Simulation summary

Q: What does PBEsol on HSE06 geometries give for Ni on Ti's site in anatase TiO2 (space group I41/amd) (charge +2, spin 1, about C2 symmetry, nucleus: Ti with 6 O at 1.81 to 2.16 Å, 2.16 Å from the atom with the most spin, mean of 2 alike) (remark: not checked against measurements; a lower, rearranged state exists)?
A: The ⁴⁷Ti quadrupolar coupling constant is 27.9 MHz.